Calculated properties

r2SCAN gives Fe7Ti2 [Fmmm] (remark: doubtful) a DOS near EF (about ±0.2 eV) of 0.602 states/eV per atom, a spin polarization P close to the Fermi level of -41.64 % and a maximum site-projected spin moment of 2.673 Bohr magnetons. r2SCAN+rVV10 gives AuPdTaMg [P4mm] a DOS near EF (about ±0.2 eV) of 0.598 states/eV per atom and a mean Fermi velocity ⟨vF⟩ of 5.374 10⁵ m/s. OFR2 gives chromium ditelluride [Pnnm] (-0.5% biaxial strain in the (001) plane) (remark: not the ground state) a DOS near EF (about ±0.2 eV) of 0.482 states/eV per atom and a maximum site-projected spin moment of 2.543 Bohr magnetons. vdW-DF3-opt1 predicts that Al5Ni2Hf [I4/mmm] (-4.5% biaxial strain in the (001) plane, other dimensions held) has a DOS near EF (about ±0.2 eV) of 0.252 states/eV per atom, a strain energy of 62.24 meV atom⁻¹ and a mean in-plane stress (negative in compression) of -17.10 GPa. PBEsol predicts that AuGeSb [F-43m] (+1% uniaxial strain along [110]) has a DOS near EF (about ±0.2 eV) of 0.272 states/eV per atom, a mean Fermi velocity ⟨vF⟩ of 7.734 10⁵ m/s, a strain energy of 0.212 meV atom⁻¹ and a uniaxial tensile stress (negative in compression) of 0.433 GPa. LDA predicts that NiScNS [P4/mmm] has a DOS near EF (about ±0.2 eV) of 0.452 states/eV per atom and a mean Fermi velocity ⟨vF⟩ of 4.939 10⁵ m/s. PBEsol gives Ti3IrPt2Si3 [P3m1] (remark: doubtful: the average over energy may be far from the value at the Fermi level itself, and can even change the other way) a DOS near EF (about ±0.2 eV) of 0.468 states/eV per atom. rev-vdW-DF2 predicts that Si2C3 [R3m] (at 6 GPa) has a DOS near EF (about ±0.2 eV) of 0.142 states/eV per atom. r2SCAN+SOC predicts that yttrium platinum borocarbide [I4/mmm] has a DOS near EF (about ±0.2 eV) of 0.337 states/eV per atom. LDA gives η-Sn4Au [Ccce] a DOS near EF (about ±0.2 eV) of 0.445 states/eV per atom. HSE06 gives Fe6BSi2 [P-62m] a DOS near EF (about ±0.2 eV) of 0.291 states/eV per atom, a spin polarization P close to the Fermi level of -37.94 % and a maximum site-projected spin moment of 2.735 Bohr magnetons. PBEsol gives LaBi2 [Cmmm] a DOS near EF (about ±0.2 eV) of 0.525 states/eV per atom and a ΔE relative to Cmcm of 8.26 meV atom⁻¹.